First-principles data

* CsPbBr3 (Cmcm), +3.6% biaxial strain in the (010) plane: DFT (PBEsol) (remark: without LO-TO splitting) maximum zone-center phonon frequency (no LO-TO splitting) 132 cm^-1